1. ordered TiMn<sub>4</sub>Al<sub>0.75</sub>Ga<sub>0.25</sub> (P-43m, #215): PET-OMat-S (machine-learned potential) transverse wave speed c<sub>T</sub> in a polycrystalline solid 3.134 km/s, Debye temperature Θ<sub>D</sub> from the average sound velocity 453.1 K
2. ordered Cd<sub>0.75</sub>Mg<sub>0.125</sub>Zn<sub>0.125</sub>S<sub>0.75</sub>Se<sub>0.25</sub> (Fmm2, #42): PET-OMAD-S (machine-learned potential) transverse wave speed c<sub>T</sub> in a polycrystalline solid 1.923 km/s, Debye temperature Θ<sub>D</sub> from the average sound velocity 222.2 K